{"compound": "BaOsF6", "space_group": "R-3m", "method": "DFT-PBEsol", "energy of formation [eV per atom]": -2.52}